the gas-phase dissociation NbI4 → NbI3 + I was studied in ωB97M-V//ωB97X-D3(BJ) (remark: not checked against measurements), where its bond dissociation energy at 0 K equals 2.59 eV.
the vapor-phase elimination of atomic O from CoOBr2 to give CoBr2 was studied in ωB97M-V//ωB97X-D3(BJ) (remark: not checked against measurements; unsure, as CCSD(T) disagrees), where its bond dissociation energy at 0 K equals 1.37 eV.
the gas-phase dissociation AuMe(N2) → AuMe + N2 was studied in r2SCAN-D4//ωB97X-D3(BJ) (remark: not checked against measurements), where its bond dissociation energy at 0 K equals 0.74 eV.
the gas-phase dissociation Zr(NH2)(NMe2)2 → Zr(NH2)(NMe2) + NMe2 was studied in PBE0-D3(BJ)//ωB97X-D3(BJ) (remark: not checked against measurements; a ground state's spin is unsure), where its bond dissociation energy at 0 K equals 3.91 eV.
the vapor-phase elimination of atomic Br from SbCl2Br to give SbCl2 was studied in PBE0-D3(BJ)//ωB97X-D3(BJ) (remark: not checked against measurements), where its bond dissociation energy at 0 K equals 2.82 eV.
the gas-phase dissociation SiCl3(NEtMe) → SiCl3 + NEtMe was studied in B2GP-PLYP-D3(BJ)//ωB97X-D3(BJ) (remark: not checked against measurements), where its bond dissociation energy at 0 K equals 4.15 eV.
Within r2SCAN-D4//ωB97X-D3(BJ), the gas-phase dissociation PbOCl → PbCl + O (remark: not checked against measurements) is found to have a bond dissociation energy at 0 K of 2.85 eV.
the gas-phase dissociation GeMeEt → GeMe + C2H5 was studied in r2SCAN-D4//ωB97X-D3(BJ) (remark: not checked against measurements), where its bond dissociation energy at 0 K equals 2.34 eV.
Within B2GP-PLYP-D3(BJ)//ωB97X-D3(BJ), the gas-phase dissociation BH2(NHMe) → BH2 + NHMe (remark: not checked against measurements) is found to have a bond dissociation energy at 0 K of 5.79 eV.
the gas-phase dissociation BH3(NHMe2) → BH2(NHMe2) + H was studied in PBE0-D3(BJ)//ωB97X-D3(BJ) (remark: not checked against measurements), where its bond dissociation energy at 0 K equals 4.14 eV.
the vapor-phase elimination of atomic F from NbF5(NH3) to give NbF4(NH3) was studied in ωB97M-V//ωB97X-D3(BJ) (remark: not checked against measurements), where its bond dissociation energy at 0 K equals 5.38 eV.
the gas-phase dissociation AlH2(NiPr2) → AlH2 + NiPr2 was studied in ωB97M-V//ωB97X-D3(BJ) (remark: not checked against measurements), where its bond dissociation energy at 0 K equals 4.05 eV.
Within B2GP-PLYP-D3(BJ)//ωB97X-D3(BJ), the vapor-phase elimination of atomic H from TiH2Cl to give TiHCl (remark: not checked against measurements) is found to have a bond dissociation energy at 0 K of 2.44 eV.
Within PBE0-D3(BJ)//ωB97X-D3(BJ), the AuCl + CO dissociation channel of the isolated AuCl(CO) molecule (remark: not checked against measurements) is found to have a bond dissociation energy at 0 K of 2.46 eV.
the gas-phase dissociation ZrF4(NHMe2) → ZrF4 + HNMe2 was studied in B2GP-PLYP-D3(BJ)//ωB97X-D3(BJ) (remark: not checked against measurements), where its bond dissociation energy at 0 K equals 1.21 eV.
the gas-phase diatomic AlF dissociating to Al + F was studied in ωB97M-V//ωB97X-D3(BJ) (remark: not checked against measurements), where its bond dissociation energy at 0 K equals 7.01 eV.